RPBE gives MoPt$_2$ (space group Immm, #71) (remark: not checked against measurements; the lattice has imaginary phonons at 295 K in one or more functionals) a S$_F$, summed over both spins of 35.6 Å⁻², an average Fermi velocity of 5.79 ×10⁵ m/s and a density of states at the Fermi level of 0.665 states/(eV atom).
r2SCAN + spin-orbit coupling gives CaPt5 (space group P6/mmm) (remark: not checked against measurements) a S$_F$, summed over both spins of 21.8 Å⁻², an average Fermi velocity of 5.55 ×10⁵ m/s and a density of states at the Fermi level of 0.488 states/(eV atom).
r2SCAN + spin-orbit coupling predicts that AlB2-type TaB2 (space group P6/mmm) (remark: not checked against measurements) has a S$_F$, summed over both spins of 51.4 Å⁻², an average Fermi velocity of 10.0 ×10⁵ m/s and a density of states at the Fermi level of 0.309 states/(eV atom).
TASK predicts that CaPt$_2$Ge$_2$ (space group P4/nmm, #129) (remark: not checked against measurements; the lattice has imaginary phonons at 295 K in one or more functionals) has a S$_F$, summed over both spins of 22.1 Å⁻², an average Fermi velocity of 7.24 ×10⁵ m/s and a density of states at the Fermi level of 0.369 states/(eV atom).
TASK gives FeB-type HfSi (remark: not checked against measurements) a S$_F$, summed over both spins of 9.41 Å⁻², an average Fermi velocity of 6.14 ×10⁵ m/s and a density of states at the Fermi level of 0.167 states/(eV atom).
LAK gives Pt$_2$Al$_3$ (space group P$\bar{3}$m1, #164) (remark: not checked against measurements) a S$_F$, summed over both spins of 17.7 Å⁻², an average Fermi velocity of 10.9 ×10⁵ m/s and a density of states at the Fermi level of 0.164 states/(eV atom).
r2SCAN gives Hf$_2$Pd$_2$In (space group P4/mbm, #127) (remark: not checked against measurements; the lattice has imaginary phonons at 295 K in one or more functionals) a S$_F$, summed over both spins of 18.6 Å⁻², an average Fermi velocity of 5.26 ×10⁵ m/s and a density of states at the Fermi level of 0.481 states/(eV atom).
HSE06 gives CaNi2Si2 (space group I4/mmm) (remark: not checked against measurements; this method has a lower state, which isn't used) a S$_F$, summed over both spins of 32.6 Å⁻², an average Fermi velocity of 7.45 ×10⁵ m/s and a density of states at the Fermi level of 0.426 states/(eV atom).
LAK gives CaCu$_2$Si$_2$ (space group I4/mmm, #139) (remark: not checked against measurements) a S$_F$, summed over both spins of 24.6 Å⁻², an average Fermi velocity of 8.72 ×10⁵ m/s and a density of states at the Fermi level of 0.288 states/(eV atom).
r2SCAN predicts that Cd$_3$In (space group Pm$\bar{3}$m, #221) (remark: not checked against measurements; the lattice has imaginary phonons at 295 K in one or more functionals) has a S$_F$, summed over both spins of 35.6 Å⁻², an average Fermi velocity of 15.8 ×10⁵ m/s and a density of states at the Fermi level of 0.325 states/(eV atom).
TASK predicts that Al2CuMg (space group Cmcm) (remark: not checked against measurements) has a S$_F$, summed over both spins of 25.0 Å⁻², an average Fermi velocity of 10.6 ×10⁵ m/s and a density of states at the Fermi level of 0.271 states/(eV atom).
TASK predicts that Pt$_5$AgSi (space group P4/mmm, #123) (remark: not checked against measurements) has a S$_F$, summed over both spins of 36.2 Å⁻², an average Fermi velocity of 6.62 ×10⁵ m/s and a density of states at the Fermi level of 0.665 states/(eV atom).
PBEsol predicts that V$_2$B$_3$ (space group Cmcm, #63) (remark: not checked against measurements) has a S$_F$, summed over both spins of 30.5 Å⁻², an average Fermi velocity of 4.33 ×10⁵ m/s and a density of states at the Fermi level of 0.395 states/(eV atom).
PBEsol predicts that B19 MoIr (space group Pmma, #51) (remark: not checked against measurements) has a S$_F$, summed over both spins of 45.4 Å⁻², an average Fermi velocity of 6.65 ×10⁵ m/s and a density of states at the Fermi level of 0.667 states/(eV atom).
r2SCAN + spin-orbit coupling gives NiAs-type CuSn (space group P63/mmc) (remark: not checked against measurements) a S$_F$, summed over both spins of 33.0 Å⁻², an average Fermi velocity of 12.7 ×10⁵ m/s and a density of states at the Fermi level of 0.310 states/(eV atom).
LAK gives Li$_2$AgSn (space group F$\bar{4}$3m, #216) (remark: not checked against measurements) a S$_F$, summed over both spins of 25.1 Å⁻², an average Fermi velocity of 11.1 ×10⁵ m/s and a density of states at the Fermi level of 0.252 states/(eV atom).